DFT results

[r2SCAN] indium zinc oxide (amorphous, 5 In per 1 Zn), In atom (with a share of the trapped electrons; neighbours O at 2.09, 2.17, 2.17 and 2.17 Å; nearest metal In at 2.87 Å; 2.67 Å from the defect) at interstitial H (charge -1; as a hydroxyl; nearest metals Zn at 2.5 Å, Zn at 2.6 Å, In at 2.7 Å, In at 2.7 Å and In at 2.8 Å) (remark: such values missed their lab check, which had only other elements; a learned potential made the glass; it may ionize in a larger cell; metals trap two of the electrons, and in HSE06 such forms are almost never as stable as charge +1): quadrupole coupling C_Q of ¹¹⁵In = 121 MHz, field-gradient asymmetry η = 0.84
[HSE06 on r2SCAN geometries] amorphous In2O3, In atom (bonded to 5 O; 3.53 Å from the defect) at an O vacancy holding two H (charge +2; as one H on metal and a hydroxyl; the missing O was bonded to 4 In; nearest metals In at 2.1 Å, In at 2.1 Å, In at 2.4 Å, In at 2.6 Å and In at 3.5 Å) (remark: such values missed their lab check, which had only other elements; a learned potential made the glass): quadrupole coupling C_Q of ¹¹⁵In = 254 MHz
[LAK on r2SCAN geometries] indium gallium oxide (amorphous, 3 In per 1 Ga), In atom (with a share of the trapped electrons; neighbours O at 2.12, 2.18, 2.19, 2.22 and 2.29 Å; nearest metal In at 3.07 Å; 2.4 Å from the defect) at an O vacancy (charge 0; the missing O was bonded to 4 In; nearest metals In at 1.7 Å, In at 2.2 Å, In at 2.4 Å, In at 2.8 Å and In at 3.3 Å) (remark: such values missed their lab check, which had only other elements; a learned potential made the glass; it may ionize in a larger cell): quadrupole coupling C_Q of ¹¹⁵In = 97 MHz, field-gradient asymmetry η = 0.40
[HSE06 on r2SCAN geometries] indium zinc oxide (amorphous, 2 In per 1 Zn), In atom (bonded to 5 O; 2.76 Å from the defect) at an O vacancy holding two H (charge 0; as two H on metals; the missing O was bonded to 4 In; nearest metals In at 1.9 Å, In at 2.1 Å, In at 2.4 Å, In at 2.6 Å and In at 3.4 Å) (remark: such values missed their lab check, which had only other elements; a learned potential made the glass): quadrupole coupling C_Q of ¹¹⁵In = -208 MHz
[r2SCAN with semicore states] a-In–Ga–Zn–O with cation ratio In:Ga:Zn = 5:1:6, In atom (bonded to 5 O at 2.09 to 2.20 Å), no defects, quench #6 (remark: such values missed their lab check, which had only other elements; a learned potential made the glass): quadrupole coupling C_Q of ¹¹⁵In = -142 MHz
[LAK on r2SCAN geometries] indium gallium oxide (amorphous, 2 In per 1 Ga), In atom (bonded to 6 O at 2.11 to 2.52 Å), no defects, quench #6 (remark: such values missed their lab check, which had only other elements; a learned potential made the glass): quadrupole coupling C_Q of ¹¹⁵In = 200 MHz
[r2SCAN] a-In–Ga–Zn–O with cation ratio In:Ga:Zn = 1:2:1, In atom (bonded to 6 O; 3.39 Å from the defect) at an O vacancy with one H 3.5 Å away (charge -1; as H on metal; the missing O was bonded to 1 In and 2 Ga; the metals nearest to the vacant site are In at 1.5 Å, Ga at 1.7 Å, In at 2.6 Å, Ga at 2.9 Å and Ga at 3.2 Å) (remark: such values missed their lab check, which had only other elements; a learned potential made the glass; metals trap two of the electrons, and in HSE06 such forms are almost never as stable as charge +1): quadrupole coupling C_Q of ¹¹⁵In = 238 MHz, field-gradient asymmetry η = 0.68
[r2SCAN] a-In–Ga–Zn–O with cation ratio In:Ga:Zn = 3:2:1, In atom (bonded to 5 O; 3.54 Å from the defect) at interstitial H (charge -1; as H on metal; nearest metals Ga at 1.7 Å, Zn at 1.7 Å, Ga at 2.4 Å, In at 2.9 Å and In at 2.9 Å) (remark: such values missed their lab check, which had only other elements; a learned potential made the glass; usually not the lowest form at this charge): quadrupole coupling C_Q of ¹¹⁵In = 267 MHz, field-gradient asymmetry η = 0.85
[r2SCAN] a-In–Ga–Zn–O with cation ratio In:Ga:Zn = 2:1:2, In atom (bonded to 4 O and 1 H; to 5 O without the defect; 1.89 Å from the defect) at interstitial H (charge -1; as H on metal; nearest metals Zn at 1.6 Å, In at 1.9 Å, Ga at 3.4 Å, Zn at 3.5 Å and Zn at 3.5 Å) (remark: such values missed their lab check, which had only other elements; a learned potential made the glass; usually not the lowest form at this charge): quadrupole coupling C_Q of ¹¹⁵In = -209 MHz, field-gradient asymmetry η = 0.88
[r2SCAN] a-In–Ga–Zn–O with cation ratio In:Ga:Zn = 4:1:1, In atom (bonded to 5 O; 3.58 Å from the defect) at interstitial H (charge -1; as a hydroxyl; nearest metals Ga at 2.5 Å, Ga at 2.5 Å, In at 2.6 Å, In at 2.7 Å and In at 2.8 Å) (remark: such values missed their lab check, which had only other elements; a learned potential made the glass; the structure isn't a minimum in HSE06; metals trap two of the electrons, and in HSE06 such forms are almost never as stable as charge +1; the sign means little, as η is near 1): quadrupole coupling C_Q of ¹¹⁵In = -275 MHz, field-gradient asymmetry η = 0.96
[HSE06 on r2SCAN geometries] indium gallium oxide (amorphous, 1 In per 5 Ga), In atom (bonded to 6 O; 3.89 Å from the defect) at an O vacancy (charge 0; the missing O was bonded to 1 In and 2 Ga; nearest metals Ga at 1.5 Å, Ga at 1.7 Å, In at 2.2 Å, Ga at 3.5 Å and Ga at 3.6 Å) (remark: such values missed their lab check, which had only other elements; a learned potential made the glass): quadrupole coupling C_Q of ¹¹⁵In = 263 MHz
[LAK on r2SCAN geometries] amorphous In-Zn oxide (In:Zn = 1:1), In atom (bonded to 6 O at 2.13 to 2.27 Å), defect-free, quenched sample 6 (remark: such values missed their lab check, which had only other elements; a learned potential made the glass): quadrupole coupling C_Q of ¹¹⁵In = -80 MHz
[LAK on r2SCAN geometries] a-In–Ga–Zn–O with cation ratio In:Ga:Zn = 2:1:3, In atom (bonded to 5 O at 2.05 to 2.18 Å), no defects, quench #7 (remark: such values missed their lab check, which had only other elements; a learned potential made the glass): quadrupole coupling C_Q of ¹¹⁵In = 157 MHz
[r2SCAN] indium zinc oxide (amorphous, 1 In per 2 Zn), In atom (with a share of the trapped electrons; neighbours O at 2.06, 2.07, 2.23 and 2.27 Å; nearest metal In at 2.66 Å; 2.91 Å from the defect) at interstitial H (charge -1; as a hydroxyl; nearest metals Zn at 2.4 Å, Zn at 2.5 Å, In at 2.9 Å, Zn at 3.0 Å and In at 3.1 Å) (remark: such values missed their lab check, which had only other elements; a learned potential made the glass; it may ionize in a larger cell; metals trap two of the electrons, and in HSE06 such forms are almost never as stable as charge +1; includes a lasting rearrangement of the glass; the sign means little, as η is near 1): quadrupole coupling C_Q of ¹¹⁵In = -322 MHz, field-gradient asymmetry η = 0.95
[HSE06 on r2SCAN geometries] a-In–Ga–Zn–O with cation ratio In:Ga:Zn = 5:1:3, In atom (bonded to 6 O; 3.87 Å from the defect) at interstitial H (charge -1; as H on metal; nearest metals In at 2.0 Å, In at 2.0 Å, Zn at 2.6 Å, Zn at 3.0 Å and Ga at 3.2 Å) (remark: such values missed their lab check, which had only other elements; a learned potential made the glass; usually not the lowest form at this charge): quadrupole coupling C_Q of ¹¹⁵In = 111 MHz
[LAK on r2SCAN geometries] a-In–Ga–Zn–O with cation ratio In:Ga:Zn = 10:1:1, In atom (bonded to 6 O at 2.06 to 2.48 Å), no defects, quench #6 (remark: such values missed their lab check, which had only other elements; a learned potential made the glass): quadrupole coupling C_Q of ¹¹⁵In = 319 MHz